- KMnTe2(114) surface (No. 119): r²SCAN work function 4.44 eV